DFT results

germanium(IV) oxide (GeO2) (space group C2, No. 5) was studied in r2SCAN shifted to the HSE06 gap, where its onset of direct absorption at 1 per μm equals 6.09 eV, its computed onset above band gap equals 0.47 eV, its onset of direct absorption at 10 per μm equals 6.45 eV, its direct absorption at 589 nm equals 0.00 per μm and its efficiency of an ideal solar cell 0.5 μm thick by direct absorption equals 0.0 %. Within r2SCAN, Li2PaNpO6 (space group R-3, No. 148) is found to have a mean Bader charge (Li) of 0.90 e, a mean Bader charge (Pa) of 3.00 e, a mean Bader charge (Np) of 2.71 e and a mean Bader charge (O) of -1.25 e.